Ag4GeS6Si (Cm) by WC (remark: doubtful: it includes the strain energy of another functional's geometry) -> Ag2GeS3–Ag2SiS3 mixing energy (Cmc21 endmembers as reference) -0.077 meV atom⁻¹